Calculated properties

| Formula | Symmetry | Case | Functional | Remark | Result |
|---|---|---|---|---|---|
| TiFe3O6 | R3 | +2% biaxial (0001) strain at constant perpendicular cell length | DFT-LDA | - | DOS near EF (about ±0.2 eV) 0.562 states/eV per atom; near-EF spin polarization -65.91 %; largest on-site spin moment 3.436 Bohr magnetons; strain energy per atom 10.12 meV/atom; mean in-plane normal stress in the tension-positive convention 8.294 GPa |
| L21 Rh2CuSn | - | (001) plane strained biaxially by +3.6% | DFT (PBEsol) | - | DOS near EF (about ±0.2 eV) 0.376 states/eV per atom; Fermi-surface average of vF 5.432 10⁵ m/s; strain energy per atom 22.54 meV/atom; mean in-plane normal stress in the tension-positive convention 7.246 GPa |
| CuBiO2 | P4mm | - | r2SCAN meta-GGA | - | DOS near EF (about ±0.2 eV) 0.184 states/eV per atom; Fermi-surface average of vF 5.098 10⁵ m/s |
| PtSeTe | P3m1 | - | DFT (PBE) | - | DOS near EF (about ±0.2 eV) 0.335 states/eV per atom; Fermi-surface average of vF 5.212 10⁵ m/s |
| MoAg | P-6m2 | - | DFT-LDA | - | DOS near EF (about ±0.2 eV) 0.730 states/eV per atom; Fermi-surface average of vF 5.993 10⁵ m/s |
| In2AlAsSb2 | F222 | +3% biaxial strain in the (001) plane, other dimensions held | DFT-LDA | - | DOS near EF (about ±0.2 eV) 0.419 states/eV per atom |
| Cr3Ge | Pm-3m | - | PBE+rVV10L | - | DOS near EF (about ±0.2 eV) 1.403 states/eV per atom; Fermi-surface average of vF 2.331 10⁵ m/s |
| Y2FeAl3 | R-3m | - | r2SCAN+rVV10 | - | DOS near EF (about ±0.2 eV) 0.742 states/eV per atom; near-EF spin polarization -18.19 %; largest on-site spin moment 2.781 Bohr magnetons |
| TiNbB4 | P6/mmm | - | DFT (PBEsol) | - | DOS near EF (about ±0.2 eV) 0.237 states/eV per atom; polycrystalline shear modulus in the Voigt-Reuss-Hill approximation 253.1 GPa; Hill Young's modulus EH 585.4 GPa; single-crystal elastic constant C11 659.8 GPa; single-crystal elastic constant C12 92.35 GPa; single-crystal elastic constant C13 147.2 GPa |
| CoPtCu | P3m1 | (0001) plane strained biaxially by -1.6% | DFT-LDA | - | DOS near EF (about ±0.2 eV) 0.905 states/eV per atom; Fermi-surface average of vF 3.793 10⁵ m/s; near-EF spin polarization -61.36 %; largest on-site spin moment 1.660 Bohr magnetons |
| BiSb | F-43m | - | DFT-LDA | - | DOS near EF (about ±0.2 eV) 0.510 states/eV per atom; Fermi-surface average of vF 6.067 10⁵ m/s; total-energy difference E − E_P21/m 330.3 meV/atom |
| NbOs2Al | Fm-3m | - | DFT (PBEsol) | - | DOS near EF (about ±0.2 eV) 0.101 states/eV per atom |
| TiCrC2 | R-3m | +1.5% biaxial strain in the (11-20) plane | DFT (PBE) | - | DOS near EF (about ±0.2 eV) 0.476 states/eV per atom; Fermi-surface average of vF 2.862 10⁵ m/s |
| CdZn3 | Pmm2 | uniaxially strained by -1.6% along [010] | DFT (PBEsol) | doubtful: it relaxed to a cell whose proportions differ from the given one's by over 8% | DOS near EF (about ±0.2 eV) 0.244 states/eV per atom; Fermi-surface average of vF 9.792 10⁵ m/s; strain energy per atom 0.745 meV/atom; uniaxial tensile stress (negative in compression) -1.111 GPa |
| CaMn2As2 | P-3m1 | - | revPBE | doubtful | DOS near EF (about ±0.2 eV) 0.225 states/eV per atom |
| CuGeO2 | Cmc2_1 | - | DFT-LDA | - | DOS near EF (about ±0.2 eV) 0.308 states/eV per atom |
| Sr2NbTiO6 | P4/mmm | - | RPBE | - | DOS near EF (about ±0.2 eV) 0.209 states/eV per atom |
| AuAgPdSn | P3m1 | constrained to the AuCuPdSn lattice | DFT (PBEsol) | - | DOS near EF (about ±0.2 eV) 0.384 states/eV per atom; Fermi-surface average of vF 8.039 10⁵ m/s |
| NbW2 | I4/mmm | +0.8% biaxial strain in the (001) plane | r2SCAN meta-GGA | - | DOS near EF (about ±0.2 eV) 0.401 states/eV per atom |
| CV2 | P-3m1 | - | DFT (PBE) | - | DOS near EF (about ±0.2 eV) 0.535 states/eV per atom; Fermi-surface average of vF 2.110 10⁵ m/s |
| Fe3RuPtNi | P4mm | - | DFT (PBEsol) | not the ground state | DOS near EF (about ±0.2 eV) 1.313 states/eV per atom; near-EF spin polarization -27.78 %; largest on-site spin moment 2.734 Bohr magnetons |
| W4Ag | Fmmm | +1.2% biaxial strain in the (001) plane | DFT (PBE) | - | DOS near EF (about ±0.2 eV) 0.562 states/eV per atom; strain energy per atom 6.861 meV/atom; mean in-plane normal stress in the tension-positive convention 5.441 GPa |
| Ni5AuSn2 | Amm2 | - | DFT (PBE) | - | DOS near EF (about ±0.2 eV) 0.605 states/eV per atom |
| Au4CuIn2Sn | Pmm2 | P = 8 GPa | PBE+D3(BJ) | - | DOS near EF (about ±0.2 eV) 0.340 states/eV per atom |